DFT results

[PET-MAD-S 1.6 (machine-learned potential)] Cs3RhH6 [Fm-3m]: average volume per atom = 18.7 Å^3/atom